Simulation summary

Crystal & Symmetry & Method & Result \\
\hline
Zr6RuTe2 & No. 189 & HSE06 & elastic constant C33 193.9 GPa; elastic constant C44 81.40 GPa; Poisson's ratio (Hill average) 0.269; longitudinal speed of sound in a polycrystal 5.269 km/s; transverse speed of sound in a polycrystal 2.963 km/s; elastic Debye temperature 353.7 K \\
V8N & P42/mnm & PBEsol & elastic constant C33 354.4 GPa; elastic constant C44 57.68 GPa; Poisson's ratio (Hill average) 0.353; longitudinal speed of sound in a polycrystal 6.983 km/s; transverse speed of sound in a polycrystal 3.327 km/s; elastic Debye temperature 485.0 K \\
Ga2SiSe & No. 122 & PBEsol & elastic constant C33 96.50 GPa; elastic constant C44 41.99 GPa; highest zone-centre vibration of the computed cell 407.2 cm⁻¹; Poisson's ratio (Hill average) 0.276; longitudinal speed of sound in a polycrystal 4.953 km/s; transverse speed of sound in a polycrystal 2.754 km/s \\
TaNb2Al & No. 123 & PBEsol & elastic constant C33 273.1 GPa; elastic constant C44 70.92 GPa; Poisson's ratio (Hill average) 0.319; longitudinal speed of sound in a polycrystal 5.322 km/s; transverse speed of sound in a polycrystal 2.745 km/s; elastic Debye temperature 355.4 K \\
NiZnAs & P4/nmm & LDA & elastic constant C33 263.7 GPa; elastic constant C44 47.64 GPa; Poisson's ratio (Hill average) 0.334; longitudinal speed of sound in a polycrystal 4.969 km/s; transverse speed of sound in a polycrystal 2.480 km/s; elastic Debye temperature 345.9 K \\
Ca2Pb3As3O12Br & P63/m & PBEsol & elastic constant C33 127.6 GPa; elastic constant C44 23.86 GPa; highest zone-centre vibration of the computed cell 861.3 cm⁻¹; Poisson's ratio (Hill average) 0.315; longitudinal speed of sound in a polycrystal 4.041 km/s; transverse speed of sound in a polycrystal 2.101 km/s \\
TiV5Mn4 & No. 123 & PBEsol & elastic constant C33 392.4 GPa; elastic constant C44 88.28 GPa; Poisson's ratio (Hill average) 0.298; longitudinal speed of sound in a polycrystal 7.194 km/s; transverse speed of sound in a polycrystal 3.861 km/s; elastic Debye temperature 560.5 K \\
Nb4W3C3N4 & No. 156 & HSE06 & elastic constant C33 898.2 GPa; elastic constant C44 237.6 GPa; Poisson's ratio (Hill average) 0.220 \\
Mg2TaPt3 & No. 123 & PBEsol & elastic constant C33 214.1 GPa; elastic constant C44 103.9 GPa; Poisson's ratio (Hill average) 0.279; longitudinal speed of sound in a polycrystal 4.353 km/s; transverse speed of sound in a polycrystal 2.409 km/s; elastic Debye temperature 320.1 K \\
Sr2RuNiSi2 & No. 115 & r2SCAN & elastic constant C33 33.47 GPa; elastic constant C44 19.99 GPa; Poisson's ratio (Hill average) 0.192; longitudinal speed of sound in a polycrystal 4.184 km/s; transverse speed of sound in a polycrystal 2.583 km/s; elastic Debye temperature 293.9 K \\